Simulation summary

Calculations on the Ni-doped Σ3 (112)[1-10] symmetric tilt grain boundary of fcc Al (interstitial solute, 1.28×10¹⁴ atoms/cm²) with r²SCAN + Landauer transport (remark: this method missed its lab check on pure metals' clean boundaries; the solute changed the boundary's structure; may not be converged) yield a solute contribution to the specific grain boundary resistance of 0.085 fΩ m², a resistance-area product of 0.423 fΩ m², a mean reflection coefficient for electrons of 37.5 % and a ballistic Landauer conductance per unit area of 0.8857 ×10¹⁵ S/m².
Calculations on the bcc Mo Σ17(530)/[001] symmetric tilt GB with Mg solute atoms (Mo-site substitution, solute areal density 3.46 nm⁻²) with r²SCAN + Landauer transport (remark: this method missed its lab check on pure metals' clean boundaries; may not be converged) yield a solute contribution to the specific grain boundary resistance of 0.23 fΩ m², a resistance-area product of 1.09 fΩ m², a mean reflection coefficient for electrons of 56.7 % and a ballistic Landauer conductance per unit area of 0.5198 ×10¹⁵ S/m².
With PBEsol + Landauer transport, we obtain for Cl at the Σ = 5 (210)[001] symmetric tilt grain boundary in bcc W (W-site substitution, solute areal density 1.11 nm⁻²) (remark: the same calculation in r2SCAN missed its lab check on pure metals' clean boundaries; may not be converged) a solute contribution to the specific grain boundary resistance of -0.030 fΩ m², a resistance-area product of 1.30 fΩ m², a mean reflection coefficient for electrons of 54.8 % and a ballistic Landauer conductance per unit area of 0.4220 ×10¹⁵ S/m².
Calculations on Co substituting for Ni at the Σ9 (221)[1-10] symmetric tilt grain boundary in CsCl-type NiAl (1.35 solute atoms per nm²) with LDA + Landauer transport (remark: the same calculation in r2SCAN missed its lab check on pure metals' clean boundaries; a lower structure may exist; the solute hardly binds there; the solute's site lies off the boundary plane; what a magnetic solute adds depends strongly on the functional; the functionals differ on the solute's moment; may not be converged; its magnetic state is unsure) yield a solute contribution to the specific grain boundary resistance of 0 fΩ m², a resistance-area product of 1.04 fΩ m², a mean reflection coefficient for electrons of 52.6 % and a ballistic Landauer conductance per unit area of 0.5048 ×10¹⁵ S/m².
With LAK + Landauer transport, we obtain for Ti at the Σ9 (114)[1-10] symmetric tilt grain boundary in fcc Ir (substituting for Ir, 0.8 solute atoms per nm²) (remark: the same calculation in r2SCAN missed its lab check on pure metals' clean boundaries; a lower structure may exist; may not be converged) a solute contribution to the specific grain boundary resistance of 0.034 fΩ m², a resistance-area product of 0.604 fΩ m², a mean reflection coefficient for electrons of 54.9 % and a ballistic Landauer conductance per unit area of 0.9083 ×10¹⁵ S/m².
Calculations on Cu substituting for Si at the Σ3 (112)[1-10] symmetric tilt grain boundary of fluorite CoSi₂ (GB solute coverage = 2.89 atoms nm⁻²) with r²SCAN + Landauer transport (remark: this method missed its lab check on pure metals' clean boundaries; may not be converged) yield a solute contribution to the specific grain boundary resistance of -0.010 fΩ m², a resistance-area product of 1.70 fΩ m², a mean reflection coefficient for electrons of 58.0 % and a ballistic Landauer conductance per unit area of 0.3407 ×10¹⁵ S/m².
Calculations on Ti substituting for Al at the Σ11 (113)[1-10] symmetric tilt grain boundary in L12 Al3Sc (1.81 solute atoms per nm²) with r²SCAN + Landauer transport (remark: this method missed its lab check on pure metals' clean boundaries; the functionals differ widely on the added resistance; what a magnetic solute adds depends strongly on the functional; the functionals differ on the solute's moment; may not be converged) yield a solute contribution to the specific grain boundary resistance of -0.22 fΩ m², a resistance-area product of 1.52 fΩ m², a mean reflection coefficient for electrons of 46.5 % and a ballistic Landauer conductance per unit area of 0.3064 ×10¹⁵ S/m².